Relaxed structures from a DFT study of SiFCH3 adsorbed on Si-terminated HfSi(210) (axes b < c < a)

They can include metastable forms and reference structures, such as a clean host or a free molecule. Learned potentials proposed many of the starting structures, and made any amorphous part.

A slab (CFH3Hf24Si25), relaxed in rev-vdW-DF2 with the first 20 atoms held:
54
Lattice="11.48 0 0 -4.7718 9.3161 0 0 0 22.5" pbc="T T F"
Si 0.788 1.233 6
Si 4.815 4.577 6
Si -1.598 5.891 6
Si 2.429 9.235 6
Hf 9.566 1.217 6.156
Hf 3.223 2.393 6.156
Hf 7.18 5.875 6.156
Hf 0.837 7.051 6.156
Hf 6.514 2.595 6.669
Hf 0.172 3.771 6.669
Hf 4.129 7.253 6.669
Hf -2.214 8.428 6.669
Si 4.923 0.411 6.825
Si 8.95 3.754 6.825
Si 2.537 5.069 6.825
Si 6.564 8.412 6.825
Si 2.329 3.303 8.543
Si 7.395 4.618 8.543
Si -0.057 7.961 8.543
Si 5.009 9.276 8.543
Hf 4.686 4.613 8.747
Hf 0.739 1.108 8.764
Hf -1.644 5.76 8.757
Hf 2.3 9.271 8.754
Hf 4.025 1.336 9.241
Hf 1.639 5.993 9.241
Hf 6.793 7.15 9.243
Hf 9.183 2.495 9.263
Si 4.066 7.18 9.347
Si -2.308 8.417 9.347
Si 6.449 2.52 9.355
Si 0.08 3.765 9.381
Hf 2.249 3.343 11.187
Hf 7.361 4.521 11.231
Hf -0.139 8 11.18
Hf 5.015 9.153 11.175
Si -0.109 2.072 11.341
Si 4.938 3.313 11.339
Si -2.534 6.752 11.277
Si 2.577 7.98 11.341
Hf 1.593 0.074 11.631
Hf 6.712 1.23 11.621
Hf 4.366 5.903 11.621
Hf -0.789 4.753 11.756
Si 9.071 2.39 12.014
Si 3.984 1.192 12.069
Si 1.63 5.859 12.055
Si 6.663 7.213 12.053
Si 8.407 4.094 13.58
F -1.457 4.872 13.86
H 7.375 2.688 15.339
C 8.241 3.366 15.311
H 9.143 2.816 15.612
H 8.066 4.178 16.033

A slab (CFH3Hf24Si25), relaxed in rev-vdW-DF2 with the first 20 atoms held:
54
Lattice="11.48 0 0 -4.7718 9.3161 0 0 0 22.5" pbc="T T F"
Si 0.788 1.233 6
Si 4.815 4.577 6
Si -1.598 5.891 6
Si 2.429 9.235 6
Hf 9.566 1.217 6.156
Hf 3.223 2.393 6.156
Hf 7.18 5.875 6.156
Hf 0.837 7.051 6.156
Hf 6.514 2.595 6.669
Hf 0.172 3.771 6.669
Hf 4.129 7.253 6.669
Hf -2.214 8.428 6.669
Si 4.923 0.411 6.825
Si 8.95 3.754 6.825
Si 2.537 5.069 6.825
Si 6.564 8.412 6.825
Si 2.329 3.303 8.543
Si 7.395 4.618 8.543
Si -0.057 7.961 8.543
Si 5.009 9.276 8.543
Hf 4.69 4.611 8.748
Hf 0.739 1.104 8.764
Hf -1.638 5.76 8.753
Hf 2.297 9.27 8.761
Hf 4.025 1.354 9.227
Hf 9.179 2.487 9.25
Hf 6.795 7.146 9.241
Hf 1.636 5.994 9.259
Si 4.064 7.181 9.35
Si 6.455 2.522 9.359
Si 0.076 3.755 9.382
Si -2.301 8.417 9.35
Hf 2.258 3.28 11.17
Hf 7.385 4.52 11.182
Hf -0.153 8.009 11.217
Hf 4.997 9.175 11.187
Si 4.963 3.312 11.332
Si -2.54 6.721 11.269
Si 2.59 7.966 11.338
Si -0.149 2.069 11.359
Hf 1.601 0.089 11.632
Hf 6.741 1.226 11.629
Hf 4.424 5.901 11.605
Hf -0.796 4.735 11.773
Si 1.759 5.756 12.04
Si 3.995 1.206 12.055
Si 9.031 2.522 12.061
Si 6.693 7.203 12.07
Si 0.233 6.924 13.565
F -0.79 5.456 13.861
H 1.88 7.712 15.223
C 1.027 7.019 15.269
H 1.378 6.036 15.612
H 0.3 7.413 15.996

A slab (CFH3Hf24Si25), relaxed in rev-vdW-DF2 with the first 20 atoms held:
54
Lattice="11.48 0 0 -4.7718 9.3161 0 0 0 22.5" pbc="T T F"
Si 0.788 1.233 6
Si 4.815 4.577 6
Si -1.598 5.891 6
Si 2.429 9.235 6
Hf 9.566 1.217 6.156
Hf 3.223 2.393 6.156
Hf 7.18 5.875 6.156
Hf 0.837 7.051 6.156
Hf 6.514 2.595 6.669
Hf 0.172 3.771 6.669
Hf 4.129 7.253 6.669
Hf -2.214 8.428 6.669
Si 4.923 0.411 6.825
Si 8.95 3.754 6.825
Si 2.537 5.069 6.825
Si 6.564 8.412 6.825
Si 2.329 3.303 8.543
Si 7.395 4.618 8.543
Si -0.057 7.961 8.543
Si 5.009 9.276 8.543
Hf 2.301 9.271 8.749
Hf 0.733 1.115 8.757
Hf 4.683 4.614 8.753
Hf -1.653 5.765 8.776
Hf 4.032 1.343 9.24
Hf 9.182 2.478 9.228
Hf 1.639 5.992 9.241
Hf 6.805 7.145 9.261
Si -2.304 8.438 9.332
Si 6.452 2.521 9.354
Si 0.072 3.769 9.382
Si 4.068 7.182 9.354
Hf 2.241 3.343 11.184
Hf -0.142 8.004 11.179
Hf 4.976 9.2 11.173
Si 4.937 3.32 11.348
Hf 7.364 4.519 11.256
Si -2.538 6.783 11.284
Si 2.565 7.981 11.336
Si -0.148 2.092 11.352
Hf 1.59 0.102 11.614
Hf 6.725 1.235 11.622
Hf 4.355 5.902 11.628
Hf -0.801 4.762 11.758
Si 9.038 2.474 11.991
Si 6.633 7.266 12.037
Si 3.983 1.199 12.064
Si 1.622 5.861 12.062
Si 8.277 5.386 13.522
F -1.465 4.928 13.842
H -2.532 7.348 14.933
C -3.248 6.519 15.034
H 7.227 6.93 15.192
H -2.956 5.924 15.914

A slab (CFH3Hf24Si25), relaxed in rev-vdW-DF2 with the first 20 atoms held:
54
Lattice="11.48 0 0 -4.7718 9.3161 0 0 0 22.5" pbc="T T F"
Si 0.788 1.233 6
Si 4.815 4.577 6
Si -1.598 5.891 6
Si 2.429 9.235 6
Hf 9.566 1.217 6.156
Hf 3.223 2.393 6.156
Hf 7.18 5.875 6.156
Hf 0.837 7.051 6.156
Hf 6.514 2.595 6.669
Hf 0.172 3.771 6.669
Hf 4.129 7.253 6.669
Hf -2.214 8.428 6.669
Si 4.923 0.411 6.825
Si 8.95 3.754 6.825
Si 2.537 5.069 6.825
Si 6.564 8.412 6.825
Si 2.329 3.303 8.543
Si 7.395 4.618 8.543
Si -0.057 7.961 8.543
Si 5.009 9.276 8.543
Hf 4.689 4.613 8.749
Hf 0.741 1.103 8.765
Hf -1.64 5.76 8.754
Hf 2.296 9.271 8.759
Hf 4.025 1.355 9.231
Hf 6.793 7.146 9.243
Hf 9.181 2.487 9.252
Hf 1.639 5.993 9.252
Si 6.455 2.524 9.36
Si 0.078 3.751 9.366
Si 4.063 7.182 9.357
Si -2.301 8.416 9.355
Hf 2.256 3.294 11.17
Hf 7.379 4.524 11.182
Hf -0.154 8.006 11.221
Hf 5 9.178 11.19
Si 4.96 3.319 11.337
Si -2.533 6.717 11.291
Si 2.586 7.976 11.343
Si -0.147 2.07 11.357
Hf 1.606 0.091 11.636
Hf 6.748 1.24 11.636
Hf 4.402 5.905 11.621
Hf -0.773 4.743 11.703
Si 1.707 5.777 12.026
Si 3.999 1.212 12.058
Si 9.038 2.533 12.061
Si 6.691 7.199 12.069
Si 0.036 6.923 13.587
H -1.51 4.658 13.825
C -0.972 5.476 14.376
H -1.807 5.954 14.916
F 0.98 7.279 14.877
H -0.322 4.97 15.105

A slab (CFH3Hf24Si25), relaxed in rev-vdW-DF2 with the first 20 atoms held:
54
Lattice="11.48 0 0 -4.7718 9.3161 0 0 0 22.5" pbc="T T F"
Si 0.788 1.233 6
Si 4.815 4.577 6
Si -1.598 5.891 6
Si 2.429 9.235 6
Hf 9.566 1.217 6.156
Hf 3.223 2.393 6.156
Hf 7.18 5.875 6.156
Hf 0.837 7.051 6.156
Hf 6.514 2.595 6.669
Hf 0.172 3.771 6.669
Hf 4.129 7.253 6.669
Hf -2.214 8.428 6.669
Si 4.923 0.411 6.825
Si 8.95 3.754 6.825
Si 2.537 5.069 6.825
Si 6.564 8.412 6.825
Si 2.329 3.303 8.543
Si 7.395 4.618 8.543
Si -0.057 7.961 8.543
Si 5.009 9.276 8.543
Hf 0.735 1.107 8.764
Hf 4.684 4.614 8.751
Hf -1.644 5.764 8.751
Hf 2.303 9.275 8.75
Hf 4.028 1.341 9.246
Hf 9.176 2.496 9.248
Hf 1.642 5.992 9.229
Hf 6.787 7.138 9.248
Si 0.076 3.755 9.347
Si -2.311 8.419 9.345
Si 6.451 2.528 9.353
Si 4.065 7.179 9.394
Hf 2.232 3.351 11.182
Hf 7.393 4.518 11.177
Hf -0.144 8.014 11.178
Hf 4.963 9.18 11.246
Si 4.947 3.338 11.35
Si -2.473 6.73 11.324
Si 2.534 7.976 11.295
Si -0.149 2.079 11.371
Hf 1.599 0.094 11.617
Hf 6.741 1.253 11.626
Hf -0.792 4.729 11.622
Hf 4.339 5.916 11.767
Si 1.57 5.871 12.036
Si 6.75 7.127 11.971
Si 3.988 1.206 12.068
Si 9.036 2.562 12.054
Si 5.279 8.145 13.615
F 4.324 6.633 13.881
C 6.084 8.166 15.319
H 6.833 8.971 15.36
H 6.567 7.209 15.557
H 5.317 8.372 16.082
